Simulation summary

| formula | space group | theory | bulk modulus B0 [GPa] | experiment |
|---|---|---|---|---|
| Cd2STe | #156 | PET-OMAD-S (machine-learned potential) | 47 | - |
| Cd2HfSnO6 | C2/m | LDA | 200 | - |
| Co4NiSi10 | #71 | PET-OMat-S (machine-learned potential) | 164 | - |
| BaSrV2O6 | #225 | PET-OMat-S (machine-learned potential) | 158 | - |
| GaAl2As3 | P3m1 | SevenNet-0 (machine-learned potential) | 65 | - |
| Cs2AuPCl6 | #123 | PET-OMAD-S (machine-learned potential) | 30 | - |
| Ru2CoCuAl2 | P4/mmm | SevenNet-0 (machine-learned potential) | 212 | - |
| NiSe (nickel(II) selenide) | #131 | r²SCAN | 94 | - |
| BaSrFeH6 | F-43m | SevenNet-0 (machine-learned potential) | 34 | - |
| Mg2YCSb | #123 | PET-OMAD-S (machine-learned potential) | 79 | - |
| Ga2AlNAs2 | #119 | PBE+D4 | 90 | - |
| Ga3InSb4 | #215 | revPBE | 42 | - |
| body-centered cubic tantalum metal | - | RPBE | 196 | bulk modulus = 196.1 GPa (300 K, Rydberg-Vinet fit, updated ruby pressure scale, diamond anvil cell XRD) |
| Pd (palladium) | - | r²SCAN | 184 | bulk modulus = 180.8 GPa (298 K, isothermal) |
| zinc-blende GaSb | F-43m | r²SCAN | 52 | bulk modulus = 56.35 GPa (zincblende, single crystal, 300 K) |
| 3C-silicon carbide | - | SevenNet-l3i5+D3(BJ) (machine-learned potential) | 208 | bulk modulus = 220 GPa (β) |